Calculated properties

excess nitrogen atom in a-W$_{64}$B$_{20}$N$_{16}$, results from individual cells averaged by r2SCAN on a learned potential's geometries (remark: a learned potential made the glass; too high, as those sites weren't relaxed in DFT) → median site energy of the other sites relative to the most stable site 2.34 eV
excess hydrogen atom in a-Ta$_{50}$C$_{25}$N$_{25}$, results from individual cells averaged by r2SCAN on a learned potential's geometries (remark: a learned potential made the glass; too high, as those sites weren't relaxed in DFT) → median site energy of the other sites relative to the most stable site 1.49 eV